DFT results

CdPb2Te3 (No. 164) by optB88-vdW -> calculated minimum vertical band gap 0.872 eV
Cd3Hg2O6Zn (No. 12) by RPA@r2SCAN -> enthalpy of formation -0.97 eV atom⁻¹
Ag5Bi2O6 (No. 162), copper dopant on a silver site (3-fold site), on 1 of 15 sublattice sites by PBEsol+DMFT -> maximum long-time d-shell magnetic moment in the paramagnetic phase 0.878 μ_B, instantaneous d-shell moment (maximum over sites) 0.984 μ_B
Sr3ZnPtO6 (R-3c), B substituting for Zn, 1 in 4 by HSE06 -> substitution energy 1.15 eV
AgO3Se (No. 11), sheet, 2L by vdW-DF2 -> workfunction 6.26 eV
Ba2IrLuO6 (No. 225), neutral missing barium atom, 30-atom supercell, referenced to the pure elements by PBEsol -> ΔEf 6.67 eV
CaCu2Si (No. 166), (11-20)-oriented surface, d_slab = 4.1 Å by LDA -> electronic DOS in a window of about ±0.2 eV centered on the Fermi energy 0.369 states/eV per atom
AlPb2Ti5 (No. 140) by HSE06 (remark: doubtful: it includes the strain energy of another functional's geometry) -> enthalpy of formation -0.20 eV atom⁻¹
titanium orthosilicate (No. 186) by SevenNet-l3i5+D3(BJ) (machine-learned potential) -> Γ-point frequency of the computational cell's topmost phonon branch 1071 cm-1
NiRh3Ta2 (No. 5) by LDA -> electronic DOS in a window of about ±0.4 eV centered on the Fermi energy 1.006 states/eV per atom
YWC2 (Pnma), S substituting for C (next to 2 W), 1 in 16 by PBEsol -> substitution energy -1.13 eV
BiCaCu (No. 189), (10-10)-oriented surface, d_slab = 6.2 Å by PBEsol (remark: doubtful) -> electronic DOS in a window of about ±0.2 eV centered on the Fermi energy 0.081 states/eV per atom
Ti3IrCo2 (P-3m1), (10-10) surface, 7.3 Å film by PBEsol -> mean nearest-neighbor separation 2.433 Å, z_max − z_min of the slab's atomic positions 5.970 Å, shortest interatomic distance d_min 2.280 Å
K2ScRuO6 (Fm-3m), Sr substituting for K, 1 in 8 by PBEsol (remark: doubtful) -> substitution energy -3.96 eV
HgAsP (R3m), (11-20) surface, 10.2 Å film by HISS -> calculated bandgap energy 0.29 eV
Mg6Sn3Sr2 (No. 189), (10-10)-oriented surface, d_slab = 14.9 Å by vdW-DF2 (remark: doubtful: it includes the strain energy of another functional's geometry) -> surface energy σ 0.57 J m-2